Pd3Na2O4 in Immm, neutral oxygen vacancy, pure-element reservoirs, 36-atom supercell; HSE06 hybrid DFT (remark: doubtful: it includes the strain energy of another functional's geometry); formation enthalpy 3.05 eV
AlGa4InSb6 in Pm, neutral gallium-on-antimony antisite (site 5 of 6), pure-element reservoirs, 24-atom supercell; SevenNet-0 (machine-learned potential); formation enthalpy 0.68 eV
Ta3W4 in I4/mmm, neutral Ta vacancy (14-fold site), 35-atom cell, Ta-rich; OFR2 (remark: doubtful: it includes the strain energy of another functional's geometry); formation enthalpy 4.35 eV
RbCsHOCl in Cm, neutral chlorine vacancy, pure-element reservoirs, 30-atom supercell; DFT (PBEsol); formation enthalpy 4.35 eV
SnGe5Si8 in R3m, neutral germanium-on-silicon antisite (site 1 of 8), pure-element reservoirs, 42-atom supercell; optB88-vdW (remark: doubtful: it includes the strain energy of another functional's geometry); formation enthalpy 0.01 eV
ordered CaZn2In1.5Ga0.5 in P-4m2, neutral gallium-on-indium antisite (5-fold site), pure-element reservoirs, 30-atom supercell; PET-MAD-S 1.6 (machine-learned potential); formation enthalpy -0.31 eV
AlZnPdTi in F-43m, neutral aluminum vacancy, pure-element reservoirs, 32-atom supercell; MACE-MPA-0 (machine-learned potential); formation enthalpy 1.50 eV
TiMo6CrN8 in P-1, neutral Mo vacancy (site 1 of 3), 32-atom cell, from the pure elements; SevenNet-0 (machine-learned potential); formation enthalpy 1.64 eV
Cs5HF4 in I4/m, neutral cesium vacancy (next to 4 F and 2 H), pure-element reservoirs, 30-atom supercell; HSE06 hybrid DFT (remark: doubtful: it includes the strain energy of another functional's geometry); formation enthalpy 3.20 eV
Al2Au4Sr3 in C2/m, neutral native strontium interstitial, pure-element reservoirs, 27-atom supercell; BEEF-vdW (remark: doubtful: it includes the strain energy of another functional's geometry); formation enthalpy 2.11 eV
GaCu4Ge in C2/m, neutral gallium vacancy, pure-element reservoirs, 24-atom supercell; HSE06 hybrid DFT (remark: doubtful: it includes the strain energy of another functional's geometry); formation enthalpy 1.50 eV
PdRh2MgB in P4/mmm, neutral magnesium-on-rhodium antisite, pure-element reservoirs, 30-atom supercell; r2SCAN meta-GGA; formation enthalpy -0.52 eV